DFT results

Compound; Case; Functional; Remark; Result
the reaction Ir(CH2CHCH2)3* → Ir(CH2CHCH2)2(CH2CCH2)* + H* on Ir(211); -; harmonic transition-state theory on r2SCAN+rVV10//rev-vdW-DF2; the same calculation in rev-vdW-DF2 missed its lab check on barriers; "log10 of the rate constant of the forward reaction in s⁻¹ at 200 °C 1.9; log10 of the rate constant of the forward reaction in s⁻¹ at 300 °C 3.8; log10 of the rate constant of the forward reaction in s⁻¹ at 400 °C 5.1; log10 of the reverse reaction rate per site in s⁻¹ at unit coverages and 300 °C -5.1; log10 of the reactive uptake coefficient per gas-surface collision at T = 300 °C 0.0"
elementary step MoHO₂I* + * → MoO₂I* + H* on Mo(110); -; harmonic transition-state theory on r2SCAN+rVV10//rev-vdW-DF2; the same calculation in rev-vdW-DF2 missed its lab check on barriers; "log10 of the rate constant of the forward reaction in s⁻¹ at 200 °C 8.9; log10 of the rate constant of the forward reaction in s⁻¹ at 300 °C 9.7; log10 of the rate constant of the forward reaction in s⁻¹ at 400 °C 10.2"
reaction Ru(dmbd)(CO)3* → Ru(CO)3* + dmbd* on Ru(0001) precovered with 1.3 dmbd per nm²; 1.59 nm² cell, dmbd: 2,3-dimethylbutadiene; harmonic transition-state theory on RPBE//rev-vdW-DF2; "a ligand is bound by another atom than usual; a lower path may have been missed; only an estimate, as no saddle converged; may be too fast, as any rise to the separated fragments isn't counted"; "log10 of the rate constant of the forward reaction in s⁻¹ at 200 °C 9.0; log10 of the rate constant of the forward reaction in s⁻¹ at 300 °C 10.0; log10 of the rate constant of the forward reaction in s⁻¹ at 400 °C 10.8"
Al(C₂H₅)I* dissociation to AlI* + C₂H₅* on Al₃Ti(110)-Al; -; harmonic transition-state theory on RPBE//rev-vdW-DF2; -; "log10 of the rate constant of the forward reaction in s⁻¹ at 200 °C 7.0; log10 of the rate constant of the forward reaction in s⁻¹ at 300 °C 7.9; log10 of the rate constant of the forward reaction in s⁻¹ at 400 °C 8.6; log10 of the reverse reaction rate per site in s⁻¹ at unit coverages and 300 °C 10.9"
surface reaction MoO(NH)(OH)Cl₂(ads) → MoO(NH)(OH)Cl(ads) + Cl(ads) on the Mo/N-terminated (001) plane of β-Mo₂N; -; harmonic transition-state theory on optB88-vdW//rev-vdW-DF2; the same calculation in rev-vdW-DF2 missed its lab check on barriers; "log10 of the rate constant of the forward reaction in s⁻¹ at 200 °C 12.2; log10 of the rate constant of the forward reaction in s⁻¹ at 300 °C 12.3; log10 of the rate constant of the forward reaction in s⁻¹ at 400 °C 12.4; log10 of the reverse reaction rate per site in s⁻¹ at unit coverages and 300 °C 4.4"
reaction SiH4* + F* → SiH3* + HF* on Mo/Si-terminated tetragonal MoSi2(110); -; harmonic transition-state theory on optB88-vdW//rev-vdW-DF2; the same calculation in rev-vdW-DF2 missed its lab check on barriers; "log10 of the forward rate constant in s⁻¹ at 200 °C, per site at unit coverages 0.6; log10 of the forward rate constant in s⁻¹ at 300 °C, per site at unit coverages 2.7; log10 of the forward rate constant in s⁻¹ at 400 °C, per site at unit coverages 4.2; log10 of the reverse reaction rate per site in s⁻¹ at unit coverages and 300 °C 11.3"
dissociation of adsorbed C₂H₄ into adsorbed CH₂CH and adsorbed H on the Si-terminated (021) surface of C49-TiSi₂ (indexed with a < c < b); -; harmonic transition-state theory on RPBE//rev-vdW-DF2; -; "log10 of the rate constant of the forward reaction in s⁻¹ at 200 °C 3.2; log10 of the rate constant of the forward reaction in s⁻¹ at 300 °C 4.9; log10 of the rate constant of the forward reaction in s⁻¹ at 400 °C 6.1; log10 of the reverse reaction rate per site in s⁻¹ at unit coverages and 300 °C 4.7; log10 of the reactive uptake coefficient per gas-surface collision at T = 300 °C -7.8"
step in which adsorbed NH₃ and adsorbed I react to give adsorbed NH₂ and adsorbed HI on N/Ti-terminated TiN(100); -; harmonic transition-state theory on r2SCAN+rVV10//rev-vdW-DF2; "the same calculation in rev-vdW-DF2 missed its lab check on barriers; a lower minimum lies just before the saddle"; "log10 of the forward rate constant in s⁻¹ at 200 °C, per site at unit coverages -7.9; log10 of the forward rate constant in s⁻¹ at 300 °C, per site at unit coverages -4.2; log10 of the forward rate constant in s⁻¹ at 400 °C, per site at unit coverages -1.6"
the reaction SiBr2N(CH3)2* → SiBrN(CH3)2* + Br* on Si-terminated NbSi2(10-12); -; harmonic transition-state theory on r2SCAN+rVV10//rev-vdW-DF2; the same calculation in rev-vdW-DF2 missed its lab check on barriers; "log10 of the rate constant of the forward reaction in s⁻¹ at 200 °C 9.0; log10 of the rate constant of the forward reaction in s⁻¹ at 300 °C 9.7; log10 of the rate constant of the forward reaction in s⁻¹ at 400 °C 10.2; log10 of the reverse reaction rate per site in s⁻¹ at unit coverages and 300 °C 4.7"
reaction iPr-amd* → CH3CH(CH3)NC(CH3)NC(CH3)CH3* + H* on Al/Ni-terminated NiAl(110); iPr-amd: N,N'-diisopropylacetamidinate; harmonic transition-state theory on r2SCAN+rVV10//rev-vdW-DF2; the same calculation in rev-vdW-DF2 missed its lab check on barriers; "log10 of the rate constant of the forward reaction in s⁻¹ at 200 °C 1.5; log10 of the rate constant of the forward reaction in s⁻¹ at 300 °C 3.3; log10 of the rate constant of the forward reaction in s⁻¹ at 400 °C 4.6; log10 of the reverse reaction rate per site in s⁻¹ at unit coverages and 300 °C 5.6"
step with initial state cyclo[C(CH₃)(O)CHCHCHCH]* and final state CH₃C(O)CHCHCHCH* on Rh (111); -; harmonic transition-state theory on rev-vdW-DF2; this method missed its lab check on barriers; "log10 of the rate constant of the forward reaction in s⁻¹ at 200 °C 6.5; log10 of the rate constant of the forward reaction in s⁻¹ at 300 °C 7.7; log10 of the rate constant of the forward reaction in s⁻¹ at 400 °C 8.6; base-10 logarithm of the reverse reaction rate constant in s⁻¹ at 300 °C 3.6"
the reaction Ir(CH2CHCH2)(CO)3* + H* → Ir(CO)3* + CH3CHCH2* on Al/Ir-terminated IrAl(110); -; harmonic transition-state theory on r2SCAN+rVV10//rev-vdW-DF2; "the same calculation in rev-vdW-DF2 missed its lab check on barriers; only an estimate, as no saddle converged"; "log10 of the forward rate constant in s⁻¹ at 200 °C, per site at unit coverages 4.8; log10 of the forward rate constant in s⁻¹ at 300 °C, per site at unit coverages 6.3; log10 of the forward rate constant in s⁻¹ at 400 °C, per site at unit coverages 7.4; log10 of the reverse reaction rate per site in s⁻¹ at unit coverages and 300 °C 4.9"
formation of cyclo[C(CH₃)CH₂CH₂CHCH]* and H* from cyclo[C(CH₃)CH₂CH₂CH₂CH]* on the Si termination of PtSi(011) (lattice constants b < a < c); -; harmonic transition-state theory on optB88-vdW//rev-vdW-DF2; "the same calculation in rev-vdW-DF2 missed its lab check on barriers; the saddle is mainly another motion than the bond's breaking"; "log10 of the rate constant of the forward reaction in s⁻¹ at 200 °C 1.9; log10 of the rate constant of the forward reaction in s⁻¹ at 300 °C 4.0; log10 of the rate constant of the forward reaction in s⁻¹ at 400 °C 5.5; log10 of the reverse reaction rate per site in s⁻¹ at unit coverages and 300 °C 3.3; log10 of the reactive uptake coefficient per gas-surface collision at T = 300 °C -0.1"
reaction cyclo[CH2CH2CH2CH2CH2CH2]* → cyclo[CH2CH2CH2CH2CH2CH]* + H* on Al-terminated γ-TiAl(110); -; harmonic transition-state theory on r2SCAN+rVV10//rev-vdW-DF2; "the same calculation in rev-vdW-DF2 missed its lab check on barriers; the slab's lower magnetic state isn't used"; "log10 of the rate constant of the forward reaction in s⁻¹ at 200 °C -2.2; log10 of the rate constant of the forward reaction in s⁻¹ at 300 °C 0.3; log10 of the rate constant of the forward reaction in s⁻¹ at 400 °C 2.1; log10 of the reactive uptake coefficient per gas-surface collision at T = 300 °C -11.8"
the reaction SiH3* → SiH2* + H* on Si-terminated NiSi2(111); -; harmonic transition-state theory on r2SCAN+rVV10//rev-vdW-DF2; the same calculation in rev-vdW-DF2 missed its lab check on barriers; "log10 of the rate constant of the forward reaction in s⁻¹ at 200 °C 3.8; log10 of the rate constant of the forward reaction in s⁻¹ at 300 °C 5.2; log10 of the rate constant of the forward reaction in s⁻¹ at 400 °C 6.3; log10 of the reverse reaction rate per site in s⁻¹ at unit coverages and 300 °C 5.6"
bond scission in CH₂CH* to give CH₂* and CH* on ZrSi₂(021) with Si termination (axis convention c < a < b); -; harmonic transition-state theory on optB88-vdW//rev-vdW-DF2; the same calculation in rev-vdW-DF2 missed its lab check on barriers; "log10 of the rate constant of the forward reaction in s⁻¹ at 200 °C 3.5; log10 of the rate constant of the forward reaction in s⁻¹ at 300 °C 5.2; log10 of the rate constant of the forward reaction in s⁻¹ at 400 °C 6.3; log10 of the reverse reaction rate per site in s⁻¹ at unit coverages and 300 °C 3.1"
MoF(ads) + H(ads) → Mo(ads) + HF(ads) on Si-terminated Mo₅Si₃(110); -; harmonic transition-state theory on optB88-vdW//rev-vdW-DF2; "the same calculation in rev-vdW-DF2 missed its lab check on barriers; the saddle is only one stage's, and another may be higher; DFT didn't follow the whole path; the saddle is mainly another motion than the bond's breaking"; "log10 of the forward rate constant in s⁻¹ at 200 °C, per site at unit coverages -11.5; log10 of the forward rate constant in s⁻¹ at 300 °C, per site at unit coverages -6.9; log10 of the forward rate constant in s⁻¹ at 400 °C, per site at unit coverages -3.6; log10 of the reverse reaction rate per site in s⁻¹ at unit coverages and 300 °C 12.8"
splitting of surface-bound CH₃CHC into surface-bound CH₂CHC and one hydrogen adatom on the nickel/silicon-terminated (010) face of NiSi (b the shortest axis, c the longest); -; harmonic transition-state theory on RPBE//rev-vdW-DF2; -; "log10 of the rate constant of the forward reaction in s⁻¹ at 200 °C 2.6; log10 of the rate constant of the forward reaction in s⁻¹ at 300 °C 4.3; log10 of the rate constant of the forward reaction in s⁻¹ at 400 °C 5.5; log10 of the reverse reaction rate per site in s⁻¹ at unit coverages and 300 °C 3.9"
the reaction SiHF* → SiF* + H* on Si-terminated CoSi2(111); -; harmonic transition-state theory on rev-vdW-DF2; this method missed its lab check on barriers; "log10 of the rate constant of the forward reaction in s⁻¹ at 200 °C 3.8; log10 of the rate constant of the forward reaction in s⁻¹ at 300 °C 5.5; log10 of the rate constant of the forward reaction in s⁻¹ at 400 °C 6.6; log10 of the reverse reaction rate per site in s⁻¹ at unit coverages and 300 °C 4.8"
elementary step Al(Me-amd)(CH₃)₂* → Al(CH₃)₂* + Me-amd* on the Al/Co-terminated CoAl (110) facet; Me-amd: N,N'-dimethylacetamidinate; harmonic transition-state theory on r2SCAN+rVV10//rev-vdW-DF2; "the same calculation in rev-vdW-DF2 missed its lab check on barriers; a bond is so stretched that an adsorbate may be little more than its pieces; the barrier may be far too high, as the path may not begin at the reactant's lowest pose; the slab's lower magnetic state isn't used"; "log10 of the rate constant of the forward reaction in s⁻¹ at 200 °C 5.7; log10 of the rate constant of the forward reaction in s⁻¹ at 300 °C 6.8; log10 of the rate constant of the forward reaction in s⁻¹ at 400 °C 7.5"
the reaction SiBr3N(CH3)2* → SiBr2N(CH3)2* + Br* on Si-terminated TiSi(210) (axes b < c < a); -; harmonic transition-state theory on optB88-vdW//rev-vdW-DF2; "the same calculation in rev-vdW-DF2 missed its lab check on barriers; the saddle is mainly another motion than the bond's breaking"; "log10 of the rate constant of the forward reaction in s⁻¹ at 200 °C 7.9; log10 of the rate constant of the forward reaction in s⁻¹ at 300 °C 8.5; log10 of the rate constant of the forward reaction in s⁻¹ at 400 °C 8.9; log10 of the reverse reaction rate per site in s⁻¹ at unit coverages and 300 °C -6.7; log10 of the reactive uptake coefficient per gas-surface collision at T = 300 °C -0.2"
elementary step SiH₃Cl* + * → SiH₂Cl* + H* on W(110); -; harmonic transition-state theory on optB88-vdW//rev-vdW-DF2; "the same calculation in rev-vdW-DF2 missed its lab check on barriers; it probably has a faster way to split"; "log10 of the rate constant of the forward reaction in s⁻¹ at 200 °C 12.9; log10 of the rate constant of the forward reaction in s⁻¹ at 300 °C 12.9; log10 of the rate constant of the forward reaction in s⁻¹ at 400 °C 12.9; log10 of the reverse reaction rate per site in s⁻¹ at unit coverages and 300 °C 9.5; log10 of the reactive uptake coefficient per gas-surface collision at T = 300 °C 0.0"
reaction ScHCp2* → ScCp2* + H* on Al/Sc-terminated Al3Sc(111); -; harmonic transition-state theory on rev-vdW-DF2; this method missed its lab check on barriers; "log10 of the rate constant of the forward reaction in s⁻¹ at 200 °C 11.6; log10 of the rate constant of the forward reaction in s⁻¹ at 300 °C 11.9; log10 of the rate constant of the forward reaction in s⁻¹ at 400 °C 12.1; log10 of the reverse reaction rate per site in s⁻¹ at unit coverages and 300 °C 11.5"
reaction Al(dmap)Cl* → Al(dmap)* + Cl* on Al-terminated θ-CuAl2(001); dmap: 1-dimethylamino-2-propoxide; harmonic transition-state theory on rev-vdW-DF2; "this method missed its lab check on barriers; the surface itself rearranges; an earlier saddle may be higher"; "log10 of the rate constant of the forward reaction in s⁻¹ at 200 °C 7.1; log10 of the rate constant of the forward reaction in s⁻¹ at 300 °C 8.0; log10 of the rate constant of the forward reaction in s⁻¹ at 400 °C 8.7; log10 of the reverse reaction rate per site in s⁻¹ at unit coverages and 300 °C 10.8"